Calculated properties

According to optB88-vdW, PbAs (C2/m) (-3% uniaxial strain along [001]) has a mean density of states in a window of roughly ±0.4 eV centred on EF of 0.206 states/eV per atom. At the r2SCAN level, Hf7Rh6 (No. 166) shows a mean density of states in a window of roughly ±0.4 eV centred on EF of 0.761 states/eV per atom. According to rVV10, SSe6TeTi4 (No. 1) has a mean density of states in a window of roughly ±0.4 eV centred on EF of 0.388 states/eV per atom. According to PBEsol, HgNa (No. 166) (at 4 GPa) (remark: doubtful: the average over energy may be far from the value at the Fermi level itself, and can even change the other way) has a mean density of states in a window of roughly ±0.4 eV centred on EF of 0.339 states/eV per atom. At the r2SCAN level, LuMn6Se8 (No. 225) (+1% uniaxial strain along [111]) (remark: not the ground state) shows a mean density of states in a window of roughly ±0.4 eV centred on EF of 0.232 states/eV per atom, a spin polarization near the Fermi level of 37.63 %, a largest single-site spin moment (m_max) of 4.475 μB, a strain energy per atom of 0.183 meV per atom and a uniaxial stress (tension positive) of 0.193 GPa. At the LAK level, C2FeMn5 (No. 31) (at 4 GPa) shows a mean density of states in a window of roughly ±0.4 eV centred on EF of 1.080 states/eV per atom. At the r2SCAN level, Os2Pu (No. 194) (remark: doubtful) shows a mean density of states in a window of roughly ±0.4 eV centred on EF of 1.297 states/eV per atom, a spin polarization near the Fermi level of 38.69 % and a largest single-site spin moment (m_max) of 4.652 μB. According to r2SCAN, HfN2W (No. 174) (+1.6% biaxial strain in the (10-10) plane) has a mean density of states in a window of roughly ±0.4 eV centred on EF of 0.167 states/eV per atom, a strain energy per atom of 10.58 meV per atom and an average in-plane stress (σxx + σyy)/2 (tensile > 0) of 9.154 GPa. According to BEEF-vdW, NbSe5Te3Zr3 (No. 156) has a mean density of states in a window of roughly ±0.4 eV centred on EF of 0.526 states/eV per atom. At the r2SCAN level, Ga3Y5 (No. 193) shows a mean density of states in a window of roughly ±0.4 eV centred on EF of 1.038 states/eV per atom. At the r2SCAN level, Pd4CuAgSn2 (P4/nmm) shows a mean density of states in a window of roughly ±0.4 eV centred on EF of 0.380 states/eV per atom. According to BEEF-vdW, C4HfNbTaTi (No. 2) (-2.4% biaxial strain in the (100) plane) has a mean density of states in a window of roughly ±0.4 eV centred on EF of 0.288 states/eV per atom. At the HSE06 level, Ti5Sn3 (P63/mcm) shows a mean density of states in a window of roughly ±0.4 eV centred on EF of 0.466 states/eV per atom. According to rev-vdW-DF2, Nb2Pt2Se5Te3 (No. 6) has a mean density of states in a window of roughly ±0.4 eV centred on EF of 0.451 states/eV per atom. At the PBEsol level, Co9FeIn2N3 (No. 164) shows a mean density of states in a window of roughly ±0.4 eV centred on EF of 0.803 states/eV per atom, a spin polarization near the Fermi level of -42.99 % and a largest single-site spin moment (m_max) of 3.067 μB. At the r2SCAN+D3(BJ) level, S6Se4Sn4Ta (No. 156) shows a mean density of states in a window of roughly ±0.4 eV centred on EF of 0.176 states/eV per atom. At the PBEsol level, VNbO4 (Cmm2) (spins up-up-down) shows a mean density of states in a window of roughly ±0.4 eV centred on EF of 0.629 states/eV per atom, a spin polarization near the Fermi level of 18.63 %, a largest single-site spin moment (m_max) of 1.377 μB and an energy relative to the ferromagnetically initialized solution of 63.56 meV per V atom. According to PBEsol, CrFe2Ni9 (No. 123) has a mean density of states in a window of roughly ±0.4 eV centred on EF of 1.040 states/eV per atom, a spin polarization near the Fermi level of -12.42 %, a largest single-site spin moment (m_max) of 2.894 μB, a magnetocrystalline anisotropy energy (MAE, easy axis positive) of 0.023 meV per atom, a Ku of 0.347 MJ/m³ and a μ_orb of the most magnetic element of 0.056 μB. At the PBEsol level, Co2Ge3Zr (No. 139) shows a mean density of states in a window of roughly ±0.4 eV centred on EF of 0.637 states/eV per atom. According to LDA, CrPd2 (No. 69) has a mean density of states in a window of roughly ±0.4 eV centred on EF of 0.909 states/eV per atom and a largest single-site spin moment (m_max) of 2.093 μB. At the r2SCAN level, FeNi9Zr2 (No. 123) shows a mean density of states in a window of roughly ±0.4 eV centred on EF of 0.353 states/eV per atom, a spin polarization near the Fermi level of -47.74 % and a largest single-site spin moment (m_max) of 3.348 μB. According to r2SCAN, Au3C6N6NaPd (No. 149) (at 12 GPa) (remark: doubtful: the average over energy may be far from the value at the Fermi level itself, and can even change the other way) has a mean density of states in a window of roughly ±0.4 eV centred on EF of 0.334 states/eV per atom. At the rVV10 level, WPd12 (Im-3) shows a mean density of states in a window of roughly ±0.4 eV centred on EF of 1.120 states/eV per atom. At the r2SCAN+D3(BJ) level, AgTe2O5 (C2/c) (-1.6% biaxial strain in the (001) plane) shows a mean density of states in a window of roughly ±0.4 eV centred on EF of 0.238 states/eV per atom, a strain energy per atom of 2.821 meV per atom and an average in-plane stress (σxx + σyy)/2 (tensile > 0) of -1.792 GPa.